Calculated properties

hexagonal close-packed Al(11-20) surface, 4.3-Å-thick slab
functional: DFT (PBEsol)
density of states within about 0.2 eV of the Fermi level: 0.441 states/eV per atom

ScRu, (110) slab, t ≈ 9 Å, outermost Sc atoms replaced with Al
functional: DFT (PBEsol)
density of states within about 0.2 eV of the Fermi level: 1.051 states/eV per atom

Sc2BC2, (110) slab, t ≈ 9 Å, outermost Sc atoms replaced with Be
functional: DFT (PBE)
density of states within about 0.2 eV of the Fermi level: 0.433 states/eV per atom

TiMo3C2N2(11-20) surface (P-3m1, no. 164), 5.7-Å-thick slab
functional: DFT (r2SCAN)
density of states within about 0.2 eV of the Fermi level: 0.549 states/eV per atom

NbMoS4 (Cm)
functional: PBE+D3(BJ)
density of states within about 0.2 eV of the Fermi level: 0.485 states/eV per atom

TiPtSi2, (010) slab, film thickness ~11 Å, plane indexed on the ordered lattice, Ge replacing the outermost Si atoms
functional: DFT (PBEsol)
density of states within about 0.2 eV of the Fermi level: 0.725 states/eV per atom

Lu (P63/mmc), (0001) surface, 16.4 Å film
functional: WC
density of states within about 0.2 eV of the Fermi level: 2.150 states/eV per atom

CaAl2Ge2 (P-3m1, no. 164)
functional: DFT (PBE)
density of states within about 0.2 eV of the Fermi level: 0.114 states/eV per atom

WC-type VC(11-20) surface, 9.8-Å-thick slab
functional: DFT (PBEsol)
density of states within about 0.2 eV of the Fermi level: 0.678 states/eV per atom
spin polarisation near the Fermi level: -3.16 %
largest spin moment on one atom: 0.418 μB

Heusler Ni2MnSn (Fm-3m), (110) surface, 4.2 Å film
functional: r²SCAN+rVV10
density of states within about 0.2 eV of the Fermi level: 0.655 states/eV per atom
spin polarisation near the Fermi level: 2.34 %
largest spin moment on one atom: 4.038 μB

ScHf5(10-10) surface (P-62m, no. 189), 4.8-Å-thick slab
functional: DFT (PBEsol)
density of states within about 0.2 eV of the Fermi level: 1.356 states/eV per atom

HfSeTe (P3m1), sheet, 1 layer
functional: vdW-DF-cx
density of states within about 0.2 eV of the Fermi level: 0.199 states/eV per atom

Cu2NI (I-4m2, no. 119)
functional: DFT (LDA)
density of states within about 0.2 eV of the Fermi level: 0.668 states/eV per atom
mean Fermi velocity: 3.562 10⁵ m/s

Mo (Im-3m), (110) surface, 11.2 Å film
functional: DFT (PBE)
density of states within about 0.2 eV of the Fermi level: 0.844 states/eV per atom

HfRh3(111) surface (Pm-3m, no. 221), 9.0-Å-thick slab
functional: DFT (r2SCAN)
density of states within about 0.2 eV of the Fermi level: 0.933 states/eV per atom

ordered In0.5Ga0.5Bi (R-3m, no. 166)
functional: PW91
density of states within about 0.2 eV of the Fermi level: 0.633 states/eV per atom
mean Fermi velocity: 9.116 10⁵ m/s

LaAgAl3 (I4mm), (100) surface, 10.9 Å film
functional: DFT (LDA)
density of states within about 0.2 eV of the Fermi level: 0.528 states/eV per atom

AgCuAl, (100) film, about 8 Å thick, with Ir for the outermost Ag
functional: DFT (r2SCAN)
density of states within about 0.2 eV of the Fermi level: 0.375 states/eV per atom

PtZnSn2(10-10) surface (P-3m1, no. 164), 3.8-Å-thick slab
functional: DFT (PBEsol)
density of states within about 0.2 eV of the Fermi level: 0.618 states/eV per atom

Nb3V(100) surface (Pmma, no. 51), 6.4-Å-thick slab
functional: DFT (r2SCAN)
density of states within about 0.2 eV of the Fermi level: 1.599 states/eV per atom

Cu2Sb(001) surface (P4/nmm, no. 129), 18.4-Å-thick slab
functional: DFT (PBEsol)
remark: doubtful
density of states within about 0.2 eV of the Fermi level: 0.381 states/eV per atom

NiS (Fm-3m, no. 225)
functional: DFT (LDA)
density of states within about 0.2 eV of the Fermi level: 0.656 states/eV per atom
mean Fermi velocity: 6.961 10⁵ m/s

TiMo, (010) film, about 12 Å thick ({110} on the underlying cubic axes), with Ta for the outermost Ti
functional: DFT (r2SCAN)
density of states within about 0.2 eV of the Fermi level: 1.054 states/eV per atom

D1a WNi4
functional: DFT (PBEsol)
density of states within about 0.2 eV of the Fermi level: 0.906 states/eV per atom